{"compound": "gas-phase reaction InCl2(NEtMe) → InCl2(NHMe) + C2H4", "method": "transition-state theory on PBE0-D3(BJ)//ωB97M-V", "remark": "not checked against measurements", "log10 of the high-pressure rate constant in s⁻¹ (200 °C)": -15.1, "log10 of the high-pressure rate constant in s⁻¹ (300 °C)": -10.1, "log10 of the high-pressure rate constant in s⁻¹ (400 °C)": -6.6}
{"compound": "gas-phase reaction GaCl2(NHEt) → GaHCl2 + HN=CHMe", "method": "transition-state theory on r²SCAN-D4//PBE0-D3(BJ)", "remark": "not checked against measurements", "log10 of the high-pressure rate constant in s⁻¹ (200 °C)": -3.7, "log10 of the high-pressure rate constant in s⁻¹ (300 °C)": -0.8, "log10 of the high-pressure rate constant in s⁻¹ (400 °C)": 1.3}
{"compound": "gas-phase reaction Te(NEtMe)2 → Te(NHMe)(NEtMe) + C2H4", "method": "transition-state theory on ωB97M-V//PBE0-D3(BJ)", "remark": "not checked against measurements", "log10 of the high-pressure rate constant in s⁻¹ (200 °C)": -17.0, "log10 of the high-pressure rate constant in s⁻¹ (300 °C)": -11.7, "log10 of the high-pressure rate constant in s⁻¹ (400 °C)": -7.9}
{"compound": "gas-phase reaction Sb(NiPr2)3 → SbH(NiPr2)2 + iPrN=CMe2", "method": "transition-state theory on ωB97M-V//PBE0-D3(BJ)", "remark": "not checked against measurements", "log10 of the high-pressure rate constant in s⁻¹ (200 °C)": -12.4, "log10 of the high-pressure rate constant in s⁻¹ (300 °C)": -7.8, "log10 of the high-pressure rate constant in s⁻¹ (400 °C)": -4.7}
{"compound": "the gas-phase reaction BH2Me → BH + CH4", "method": "transition-state theory on PBE0-D3(BJ)", "remark": "not checked against measurements", "log10 of the high-pressure rate constant in s⁻¹ (200 °C)": -29.9, "log10 of the high-pressure rate constant in s⁻¹ (300 °C)": -22.3, "log10 of the high-pressure rate constant in s⁻¹ (400 °C)": -17.0}
{"compound": "gas-phase reaction B(OEt)3 → BH(OEt)2 + MeCHO", "method": "transition-state theory on PBE0-D3(BJ)", "remark": "not checked against measurements", "log10 of the high-pressure rate constant in s⁻¹ (200 °C)": -17.2, "log10 of the high-pressure rate constant in s⁻¹ (300 °C)": -11.7, "log10 of the high-pressure rate constant in s⁻¹ (400 °C)": -7.9}
{"compound": "gas-phase reaction Nb(NtBu)(NMe2)3 → Nb(NtBu)H(NMe2)2 + MeN=CH2", "method": "transition-state theory on ωB97M-V//PBE0-D3(BJ)", "remark": "not checked against measurements; the saddle lies below the separated products", "log10 of the high-pressure rate constant in s⁻¹ (200 °C)": -6.5, "log10 of the high-pressure rate constant in s⁻¹ (300 °C)": -3.0, "log10 of the high-pressure rate constant in s⁻¹ (400 °C)": -0.5}
{"compound": "gas-phase reaction Ti(NEt2)4 → TiH(NEt2)3 + EtN=CHMe", "method": "transition-state theory on r²SCAN-D4//PBE0-D3(BJ)", "remark": "not checked against measurements", "log10 of the high-pressure rate constant in s⁻¹ (200 °C)": -8.3, "log10 of the high-pressure rate constant in s⁻¹ (300 °C)": -4.6, "log10 of the high-pressure rate constant in s⁻¹ (400 °C)": -2.0}
{"compound": "gas-phase reaction TiCp2(NMe2)2 → TiCp2H(NMe2) + MeN=CH2", "method": "transition-state theory on ωB97M(2)//PBE0-D3(BJ)", "remark": "not checked against measurements", "log10 of the high-pressure rate constant in s⁻¹ (200 °C)": -10.0, "log10 of the high-pressure rate constant in s⁻¹ (300 °C)": -6.0, "log10 of the high-pressure rate constant in s⁻¹ (400 °C)": -3.3}
{"compound": "gas-phase reaction SiF3(NiPr2) → SiHF3 + iPrN=CMe2", "method": "transition-state theory on CCSD(T)//PBE0-D3(BJ)", "remark": "not checked against measurements", "log10 of the high-pressure rate constant in s⁻¹ (200 °C)": -19.0, "log10 of the high-pressure rate constant in s⁻¹ (300 °C)": -13.4, "log10 of the high-pressure rate constant in s⁻¹ (400 °C)": -9.4}
{"compound": "gas-phase reaction PH2(NiPr2) → PH + HNiPr2", "method": "transition-state theory on PBE0-D3(BJ)", "remark": "not checked against measurements; the products need a change of spin", "log10 of the high-pressure rate constant in s⁻¹ (200 °C)": -9.8, "log10 of the high-pressure rate constant in s⁻¹ (300 °C)": -5.7, "log10 of the high-pressure rate constant in s⁻¹ (400 °C)": -2.8}
{"compound": "gas-phase reaction Si(NHMe)4 → SiH(NHMe)3 + HN=CH2", "method": "transition-state theory on CCSD(T)//PBE0-D3(BJ)", "remark": "not checked against measurements", "log10 of the high-pressure rate constant in s⁻¹ (200 °C)": -24.0, "log10 of the high-pressure rate constant in s⁻¹ (300 °C)": -17.6, "log10 of the high-pressure rate constant in s⁻¹ (400 °C)": -13.0}